HSE06 hybrid DFT predicts that CaLaNi2Si4 (#38) has a theoretical band gap of 0.00 eV.
DFT-LDA predicts that Zr2TiTaS8 (#164) has a theoretical band gap of 0.00 eV.
GLLB-SC predicts that BeCuGaSe3 (#9) (+1% biaxial strain in the (001) plane) has a theoretical band gap of 1.98 eV.
r²SCAN+D3(BJ) predicts that C4H9NO2Se (#2) has a theoretical band gap of 4.25 eV.
optB88-vdW gives Ta3Mo5 (#44) (at 2 GPa) a theoretical band gap of 0.00 eV.
HSE06+D3(BJ) predicts that Cd4S2SeTe (#156) has a theoretical band gap of 0.82 eV.
OFR2 gives ScPt5Sb (#123) (+2.4% uniaxial strain along [100]) a theoretical band gap of 0.00 eV.
DSH predicts that C4H11NO2Se (#31) has a theoretical band gap of 8.31 eV.
HSE06+D3(BJ) gives HfTiS2Se2 (#164) (+0.5% biaxial strain in the (0001) plane) (remark: doubtful) a theoretical band gap of 0.33 eV.
r2SCAN meta-GGA gives Ga3Al2PSb4 (R3m) (-2.4% uniaxial strain along [11-20]) a theoretical band gap of 0.00 eV.
r2SCAN meta-GGA predicts that ScNbMnFe (P4/nmm) has a theoretical band gap of 0.00 eV.
As measured, unstrained Fe (Im-3m) has a band gap of 0 eV (a metal, no gap). DFT (PBEsol) predicts that bcc iron (#229) (-1.6% uniaxial strain along [111]) has a theoretical band gap of 0.00 eV.